1. Cu4I3Cl (P-43m): r2SCAN electron effective mass 0.21 m_e
2. C30H36Br2N2O4 (P-1), at 1.5 GPa: rVV10 (remark: doubtful: the cell isn't fully relaxed) hole mass (harmonic mean over directions) 2.032 m_e
3. In2SnI6 (R3, rhombohedral): r2SCAN (remark: doubtful: it includes the strain energy of another functional's geometry) formation energy -0.7 eV/atom
4. ordered MgSe0.125Te0.875 (Fmm2, orthorhombic), (100) biaxial strain, ε∥ = +1.5%, ε⊥ = 0: r2SCAN+D3(BJ) electron effective mass 0.21 m_e